First-principles data

Task: estimate the DFT (r2SCAN) result for an In atom (bonded to 5 O; 2.93 Å from the defect) at an O vacancy holding two H (charge +2; as one H on metal and a hydroxyl; the missing O was bonded to 1 In and 2 Ga; nearest metals Ga at 2.0 Å, Ga at 2.1 Å, In at 2.4 Å, In at 3.0 Å and Ga at 3.7 Å) in amorphous In-Ga oxide (In:Ga = 2:1) (remark: not checked against measurements; a learned potential made the glass; without the cell's charged background, about 0.2 eV higher per unit of positive charge; with the core hole its sign may differ).
Answer: In 1s binding energy shift without final-state effects, relative to the In average in the defect-free film 0.38 eV and defect-induced initial-state shift in the In 1s binding energy of the same atom 0.17 eV

Task: estimate the DFT (r2SCAN) result for an In atom (bonded to 5 O; to 4 O without the defect; 3.36 Å from the defect) at an O vacancy with one H 4.4 Å away (charge -1; as H on metal; the missing O was bonded to 2 In and 2 Zn; the metals nearest to the vacant site are In at 1.8 Å, In at 2.0 Å, Zn at 2.2 Å, Zn at 3.2 Å and In at 3.5 Å) in amorphous In-Zn-O with In:Zn = 2:1 (remark: not checked against measurements; a learned potential made the glass; the structure isn't a minimum in HSE06; it may ionize in a larger cell; metals trap two of the electrons, and in HSE06 such forms are almost never as stable as charge +1; without the cell's charged background, about 0.2 eV higher per unit of positive charge; with the core hole its sign may differ).
Answer: In 1s binding energy shift without final-state effects, relative to the In average in the defect-free film -0.04 eV and defect-induced initial-state shift in the In 1s binding energy of the same atom -0.33 eV